First-principles data

[r2SCAN ΔSCF on r2SCAN+rVV10 geometries] amorphous SiO2 with 4.1 OH per nm², Ru atom (in a molecule with no bond to the surface; bonded to 10 C) of intact adsorbed RuCp2, coverage 0.69 per nm² (remark: its lab check passed, but had no case like this; one small patch, and a learned potential made the glass; the surface is metastable, as it has a lower form; its calibration, in a metal, may not carry over; less sure for a transition metal in a compound): core-level Ru 3d5/2 binding energy (from the vacuum level of the adsorbate-free surface, calibrated to one measured line) = 286.03 eV